Calculated properties

Compound & System & Functional & Remark & Isotropic ⁸⁹Y hyperfine coupling a [MHz] & Axial ⁸⁹Y hyperfine coupling b (A∥ = a + 2b) [MHz] \\
\hline
anatase TiO$_{2}$ & (Y$_{Ti}$ + N$_{O}$) complex, charge -1, spin 1/2, about C2v symmetry, nucleus: Y with 5 O at 2.12 to 2.24 Å and 1 N at 2.34 Å, part of the defect, 2.34 Å from the atom with the most spin & DD-PBE0 on HSE06 geometries & this charge is never the stable one; the isotropic part lacks core polarization & 2.49 & -0.75 \\
C-type Y$_{2}$O$_{3}$ & Si$_{Y}$ center, charge +2, spin 1/2, on the Y site with 6 O at a mean 2.28 Å, about C1 symmetry, nucleus: Y with 6 O at 2.21 to 2.53 Å, 2.34 Å from the atom with the most spin & r²SCAN on HSE06 geometries & the isotropic part lacks core polarization & 5.56 & 0.17 \\